Relaxed structures from a DFT study of these cases:
- C on O's site with added H near the interface of amorphous Al2O3 on amorphous In3GaZn2O8
- C on O's site near the interface of amorphous Al2O3 on amorphous In3GaZn2O8

They can include metastable forms and reference structures, such as a clean host or a free molecule. Learned potentials proposed many of the starting structures, and made any amorphous part.

A periodic cell (Al52CGa10HIn30O157Zn20, charge +3), relaxed in HSE06:
271
Lattice="11 0 0 0 11 0 0 0 26.1985" pbc="T T T"
O 0.332 10.223 0.176
In 8.153 3.497 0.258
O 7.516 9.502 0.273
In 2.575 3.766 0.593
Zn 3.502 0.398 0.7
O 5.541 7.263 0.713
Zn 6.806 0.232 0.768
O 5.922 3.141 1.06
O 9.552 4.857 1.106
Ga 5.74 5.374 1.059
In 3.437 7.502 1.105
In 9.387 9.251 1.09
O 1.325 7.956 1.187
In 0.015 6.348 1.252
Zn 10.693 3.027 1.396
O 3.866 5.265 1.465
O 3.362 9.703 1.591
O 9.007 2.212 1.65
O 3.352 2.011 1.921
Zn 1.423 9.834 1.948
O 9.427 7.47 2.322
O 1.218 3.553 2.441
O 5.863 0.114 2.484
Zn 8.602 5.524 2.675
O 6.673 5.639 2.708
O 0.927 0.542 2.771
In 5.362 2.179 2.771
O 8.968 10.41 2.766
Ga 1.987 1.969 3.194
O 3.754 7.433 3.244
In 4.574 9.489 3.263
Zn 4.028 5.213 3.449
Zn 8.899 2.553 3.526
O 0.549 6.432 3.517
Ga 10.434 10.934 3.736
O 0.334 9.269 3.946
O 7.133 1.91 3.955
O 9.488 4.368 4.048
Ga 10.248 7.712 4.005
O 4.743 3.558 4.211
O 6.302 8.851 4.16
In 7.36 10.671 4.232
In 0.629 4.484 4.418
In 6.669 6.83 4.505
Zn 2.217 7.136 4.452
O 3.457 10.785 4.483
O 9.991 1.394 4.705
O 1.796 2.597 4.913
O 2.628 5.268 4.854
O 8.789 7.218 5.063
Zn 1.846 9.975 5.154
In 6.345 2.796 5.644
O 6.958 4.905 5.622
O 8.866 10.052 5.734
Zn 4.402 0.431 6.004
O 6.4 0.398 6.028
O 2.697 8.342 6.033
In 8.974 4.744 6.117
In 3.203 3.841 6.17
O 5.388 6.862 6.16
O 0.614 7.445 6.278
Zn 1.124 1.712 6.541
O 0.021 4.662 6.455
In 9.278 0.903 6.627
O 4.54 2.3 6.595
O 0.966 10.779 6.649
O 8.121 2.811 6.797
C 1.695 7.954 6.977
In 8.724 8.347 6.952
In 4.648 8.343 7.229
Zn 5.958 5.367 7.27
O 10.601 2.011 7.649
O 9.052 6.337 7.644
H 2.182 7.126 7.556
Zn 0.038 6.161 7.692
O 4.367 10.34 7.69
O 2.159 2.875 7.758
O 4.226 4.711 8.019
Ga 0.925 9.51 7.985
O 6.893 8.67 8.051
In 6.453 10.837 8.108
O 8.388 0.488 8.508
O 10.101 9.153 8.516
In 4.009 2.518 8.697
O 5.978 1.741 8.937
In 7.835 2.747 8.897
O 6.795 4.731 8.941
In 0.419 3.004 9.199
O 4.167 7.997 9.245
Zn 8.513 5.555 9.354
O 0.455 6.851 9.592
O 1.722 9.631 9.703
O 9.459 3.858 9.753
Zn 2.281 7.546 9.842
In 3.885 10.091 9.877
O 3.252 1.067 10.042
In 4.812 5.178 10.014
Ga 10.146 8.079 10.047
In 6.612 8.261 10.192
O 6.004 10.238 10.23
In 9.271 0.132 10.325
O 8.517 7.225 10.408
O 10.865 1.351 10.46
O 1.899 3.6 10.48
Zn 1.455 0.35 10.685
O 4.642 3.241 10.675
O 7.968 1.698 10.937
Zn 5.989 1.7 10.958
O 3.085 6.288 11.123
O 5.944 6.486 11.128
O 9.944 9.428 11.391
Ga 3.117 2.508 11.59
In 9.255 2.976 11.925
In 1.647 5.032 12.02
O 3.66 9.475 11.978
Zn 7.916 6.342 12.17
In 4.45 7.447 12.324
O 2.092 1.124 12.357
O 10.828 4.117 12.469
O 7.924 4.508 12.585
O 6.225 8.597 12.565
O 5.224 1.268 12.674
Zn 5.434 10.367 12.777
O 3.039 3.805 12.918
Ga 9.934 8.922 13.237
O 10.018 1.408 13.289
O 8.643 7.612 13.429
Ga 0.836 1.379 13.638
O 0.624 8.269 13.607
In 2.424 9.449 13.658
O 3.385 7.529 14.012
O 1.064 5.557 14.116
Ga 5.873 2.064 14.193
Al 10.962 4.205 14.224
O 5.695 3.901 14.258
Al 7.522 4.207 14.29
O 7.696 2.391 14.41
Zn 3.839 4.377 14.483
In 7.1 8.52 14.545
O 6.291 10.441 14.625
O 1.238 10.867 14.594
O 9.412 9.91 14.742
O 0.907 2.829 14.753
Al 0.771 7.056 14.919
O 9.41 4.51 14.987
In 9.128 1.08 15.209
O 7.263 5.714 15.331
O 3.057 9.393 15.7
O 10.192 7.239 15.764
O 5.221 1.581 15.904
O 4.023 5.778 15.913
Al 8.945 5.969 15.942
Al 3.625 7.642 15.868
O 5.611 7.688 15.906
O 1.898 6.924 16.234
Al 9.756 8.944 16.238
Al 6.107 0.063 16.252
O 2.985 3.537 16.291
Al 1.796 10.499 16.286
Al 5.752 5.858 16.38
Al 1.184 2.641 16.541
O 8.069 8.467 16.567
O 10.337 2.079 16.7
Al 2.329 5.212 16.685
O 7.786 0.413 16.756
O 2.015 1.131 16.863
O 0.246 9.695 16.929
Al 4.522 2.873 16.957
O 0.596 4.336 17.009
O 5.716 4.189 17.22
Al 9.739 3.591 17.433
O 5.478 9.855 17.366
O 8.858 5.169 17.512
Al 6.528 8.29 17.46
O 8.008 2.898 17.846
O 3.837 7.771 17.845
O 6.602 6.429 17.948
Al 7.241 4.476 18.117
O 2.553 10.25 18.194
Al 7.877 1.233 18.325
Al 4.068 9.424 18.324
O 4.158 2.023 18.43
O 2.486 5.33 18.437
Al 2.488 1.133 18.689
O 1.376 2.6 18.748
Al 0.786 9.622 18.668
Al 2.67 6.992 18.918
Al 1.063 4.403 19.093
O 6.433 0.627 19.174
O 10.157 3.529 19.228
O 1.284 8.012 19.17
O 6.793 8.581 19.22
O 9.293 0.903 19.346
O 10.124 9.118 19.301
O 0.766 0.24 19.528
Al 10.846 1.877 19.517
O 10.991 5.77 19.514
Al 7.179 6.855 19.674
Al 5.014 1.565 19.932
O 7.463 4.775 19.879
Al 10.626 7.469 19.938
Al 9.386 5.081 20.03
O 8.879 6.848 20.057
O 4.497 9.409 20.124
Al 6.345 10.027 20.277
Al 9.438 10.387 20.26
O 3.3 0.905 20.383
O 3.409 6.825 20.508
O 5.829 2.894 20.923
O 1.812 4.338 20.877
O 5.898 6.446 20.858
O 7.932 10.239 21.07
O 0.416 1.948 21.251
Al 6.066 4.703 21.295
Al 4.782 7.816 21.256
Al 0.923 0.234 21.414
O 5.51 0.409 21.398
Al 3.738 10.514 21.468
Al 2.91 5.541 21.591
O 2.031 9.86 21.553
O 0.104 7.467 21.657
O 10.378 10.473 21.724
O 9.712 4.732 21.759
O 6.129 8.814 21.945
Al 1.338 3.142 22.08
Al 6.371 1.765 22.226
O 4.325 4.638 22.192
Al 1.668 8.191 22.387
Al 0.127 5.809 22.56
O 3.606 8.295 22.575
Al 7.549 9.52 22.624
O 8.061 2.188 22.691
O 7.097 4.824 22.837
O 1.902 6.361 22.77
Al 8.653 3.912 22.912
O 2.736 2.449 22.966
O 0.661 4.124 23.321
O 3.885 10.927 23.298
O 0.935 0.475 23.442
Al 10.466 10.084 23.42
Al 4.091 3.455 23.484
O 9.001 8.931 23.457
O 6.986 10.968 23.614
O 5.51 2.392 23.666
Al 2.572 0.921 23.859
O 0.724 8.868 23.866
O 10.191 6.032 24.058
Al 8.265 1.193 24.184
Al 6.561 5.795 24.244
O 4.99 6.423 24.179
Al 4.08 7.865 24.201
Al 5.321 10.725 24.3
Al 9.31 7.464 24.444
O 9.746 0.35 24.558
O 9.208 3.644 24.572
O 7.584 7.166 24.815
O 5.323 9.054 24.81
Al 10.918 4.219 24.903
Al 0.41 0.818 25.347
O 3.984 3.427 25.274
O 2.759 8.036 25.347
O 2.244 0.88 25.551
O 7.346 1.75 25.579
Al 5.56 2.479 25.562
Al 1.015 8.588 25.62
O 6.652 4.796 25.698
O 5.103 0.698 25.783
O 0.285 2.561 25.783
Al 6.516 8.219 25.816
O 10.242 7.895 25.892
O 1.038 5.044 26.112

A periodic cell (Al52Ga10In30O158Zn20), relaxed in r2SCAN:
270
Lattice="11 0 0 0 11 0 0 0 26.1985" pbc="T T T"
O 0.417 10.003 0.239
O 7.606 9.364 0.276
In 8.259 3.474 0.38
In 2.582 3.724 0.5
Zn 6.915 0.142 0.697
Zn 3.564 0.321 0.737
O 5.612 7.094 0.662
Ga 5.75 5.172 1.024
O 5.984 3.129 1.054
O 9.101 5.22 1.051
In 9.479 9.055 1.133
In 0.01 6.012 1.191
In 3.553 7.382 1.209
O 1.396 7.611 1.194
O 3.847 5.169 1.366
O 3.278 2.068 1.741
Zn 0.088 2.649 1.704
O 3.346 9.605 1.716
O 9.214 2.357 1.833
Zn 1.425 9.514 2.003
O 0.949 4.357 2.344
O 5.924 0.093 2.363
O 9.729 7.47 2.529
O 8.976 10.545 2.549
O 0.914 1.123 2.659
In 5.389 2.089 2.689
O 6.523 5.386 2.724
Zn 8.479 5.695 2.833
O 4.115 7.07 3.333
Ga 10.506 0.158 3.397
Zn 3.84 4.992 3.386
Ga 2.556 1.857 3.512
O 0.386 9.54 3.606
In 4.337 9.628 3.568
Zn 8.782 2.667 3.662
O 7.026 2.001 4.043
O 4.259 3.188 4.032
O 6.199 9.001 4.147
In 7.404 10.683 4.058
O 3.591 0.495 4.243
O 9.507 4.386 4.216
In 6.12 6.926 4.224
In 0.575 4.665 4.443
Ga 9.694 7.963 4.353
O 8.204 6.71 4.607
O 9.846 1.235 4.77
O 1.533 2.678 4.885
O 2.564 5.236 4.905
Zn 1.37 8.931 5.206
O 0.199 7.296 5.277
O 3.327 8.906 5.311
O 8.97 9.414 5.332
Zn 3.241 6.94 5.412
Zn 0.624 1.306 5.824
In 5.744 2.453 5.753
In 8.525 5.007 5.984
O 6.885 0.476 6.072
O 6.557 4.334 6.086
Zn 3.317 0.158 6.184
O 5.184 6.806 6.183
O 1.395 10.534 6.346
In 2.523 3.809 6.554
In 8.858 1.078 6.673
O 3.842 2.102 6.658
O 0.49 4.628 6.689
Zn 0.501 6.635 7.119
O 8.948 3.155 7.205
O 8.963 6.55 7.314
In 8.611 8.641 7.266
O 2.534 7.222 7.422
Zn 5.636 5.355 7.463
In 4.466 8.308 7.477
O 10.772 1.108 7.565
O 4.225 10.385 7.741
O 3.874 4.678 8.02
Ga 0.569 10.431 8.018
O 6.677 8.752 8.058
In 6.272 10.937 8.067
O 6.053 2.085 8.178
O 10.416 9.001 8.433
O 8.393 10.934 8.434
In 10.867 3.413 8.458
O 1.862 2.793 8.56
In 4.051 2.672 8.769
In 7.647 3.182 8.897
Zn 2.843 6.114 8.995
O 6.721 5.063 9.145
Zn 8.612 5.948 9.106
O 0.091 6.546 9.054
O 0.904 5.389 9.519
O 1.558 10.476 9.529
O 9.333 4.246 9.723
O 4.547 8.319 9.698
In 3.619 10.232 9.911
Zn 1.463 1.385 10.13
O 10.568 1.907 10.206
O 8.556 7.543 10.248
Ga 10.41 8.162 10.172
O 5.924 10.693 10.185
In 9.196 0.338 10.348
O 3.561 1.291 10.251
In 6.649 8.614 10.276
O 4.943 3.189 10.74
O 7.83 1.982 10.762
O 3.061 6.416 10.877
Zn 5.958 1.444 10.983
In 6.055 4.731 11.291
O 9.923 9.693 11.383
O 6.207 6.694 11.534
In 9.503 3.161 11.63
In 1.359 5.653 11.694
O 0.07 7.412 11.723
Ga 3.466 2.523 11.935
In 4.363 7.666 11.887
Zn 8.24 6.582 11.987
O 3.544 9.712 12.034
O 1.854 1.625 12.072
O 7.989 4.634 12.337
O 6.212 9.006 12.417
O 10.971 4.363 12.469
O 2.963 4.205 12.567
O 4.909 1.499 12.81
Zn 5.158 10.543 12.927
Ga 10.102 8.742 13.029
O 9.93 1.558 13.126
Ga 0.758 1.411 13.477
O 8.685 7.619 13.492
In 2.317 9.273 13.591
O 5.701 4.18 13.691
O 3.503 7.365 13.813
Zn 3.837 5.195 13.911
Al 7.628 4.341 14.096
O 0.578 8.311 14.106
Ga 5.759 2.366 14.213
Al 0.079 4.259 14.209
O 7.588 2.561 14.401
In 7.132 8.723 14.378
O 1.332 10.945 14.412
O 9.383 9.951 14.591
O 6.189 10.588 14.586
O 0.868 2.786 14.689
O 1.218 5.469 14.749
O 9.43 4.633 14.764
In 9.044 1.099 15.052
O 7.246 5.669 15.278
Al 0.721 7.06 15.299
O 3.083 9.378 15.567
O 4.028 5.772 15.786
Al 3.702 7.67 15.813
O 5.621 7.723 15.798
O 5.167 1.732 15.864
Al 8.914 5.926 15.909
O 10.112 7.223 15.998
Al 9.715 9.017 16.11
Al 1.793 10.499 16.131
Al 6.032 0.175 16.218
O 2.871 3.495 16.303
Al 5.755 5.892 16.308
O 2.016 7.062 16.436
Al 1.173 2.599 16.464
Al 2.283 5.188 16.469
O 8.008 8.633 16.454
O 10.273 2.007 16.59
O 7.728 0.457 16.662
O 1.996 1.084 16.817
O 0.259 9.704 16.819
Al 4.405 2.948 16.956
O 0.484 4.221 17.062
O 5.67 4.218 17.145
O 5.436 9.911 17.3
Al 9.722 3.48 17.428
O 8.826 5.051 17.427
Al 6.515 8.343 17.363
O 7.957 2.827 17.84
O 6.643 6.454 17.841
O 3.986 7.75 17.828
Al 7.211 4.411 18.043
O 2.579 10.202 18.137
Al 7.882 1.159 18.28
O 2.498 5.265 18.285
Al 4.099 9.407 18.327
O 4.169 2.005 18.407
Al 2.494 1.074 18.649
Al 0.804 9.572 18.568
O 1.369 2.513 18.75
Al 2.698 6.934 18.76
Al 1.087 4.341 18.965
O 6.445 0.562 19.136
O 1.311 7.961 19.077
O 6.811 8.584 19.143
O 10.107 3.417 19.207
O 10.141 9.052 19.216
O 9.305 0.805 19.293
O -0.001 5.695 19.407
O 0.78 0.15 19.502
Al 10.85 1.798 19.514
Al 7.188 6.84 19.579
O 7.448 4.747 19.791
Al 10.659 7.4 19.844
Al 5.05 1.53 19.908
Al 9.391 5.01 19.932
O 8.895 6.792 19.963
O 4.522 9.36 20.115
Al 9.464 10.292 20.221
O 3.329 0.85 20.345
Al 6.371 9.982 20.262
O 3.391 6.771 20.422
O 1.84 4.255 20.795
O 5.912 6.411 20.779
O 5.896 2.83 20.894
O 7.962 10.18 21.051
O 0.426 1.839 21.235
Al 6.116 4.653 21.231
Al 4.782 7.751 21.227
Al 0.946 0.124 21.398
O 5.549 0.364 21.361
Al 3.782 10.477 21.442
Al 2.917 5.476 21.513
O 2.085 9.774 21.521
O 9.773 4.629 21.622
O 0.135 7.398 21.57
O 10.404 10.344 21.698
O 6.144 8.769 21.93
Al 1.382 3.049 21.996
O 4.348 4.574 22.112
Al 6.481 1.682 22.218
Al 1.693 8.091 22.347
Al 0.089 5.718 22.486
O 8.157 2.194 22.639
O 3.61 8.167 22.567
Al 7.559 9.508 22.632
O 1.871 6.231 22.722
O 7.162 4.803 22.759
O 2.768 2.356 22.923
Al 8.761 3.963 22.907
O 0.62 3.962 23.249
O 3.957 10.849 23.265
O 0.988 0.349 23.393
Al 4.139 3.378 23.413
Al 10.489 9.969 23.408
O 8.995 8.863 23.469
O 7.044 0.008 23.573
O 5.588 2.358 23.613
Al 2.618 0.812 23.826
O 9.905 5.881 23.802
O 0.753 8.734 23.857
O 5.007 6.358 24.106
Al 8.472 1.347 24.214
Al 6.563 5.696 24.195
Al 4.133 7.82 24.206
Al 5.393 10.715 24.305
Al 9.272 7.35 24.421
O 9.296 3.324 24.55
O 9.831 0.254 24.579
O 7.567 7.049 24.815
O 5.395 9.017 24.802
Al 0.029 3.764 24.869
O 4.012 3.37 25.19
Al 0.505 0.576 25.41
O 2.844 7.98 25.385
O 2.32 0.621 25.511
Al 5.679 2.544 25.508
O 6.598 4.522 25.512
O 7.467 1.713 25.637
Al 1.075 8.363 25.625
O 5.163 0.709 25.763
O 10.297 7.693 25.844
Al 6.559 8.126 25.821
O 0.376 2.303 25.895
O 0.989 4.864 25.866
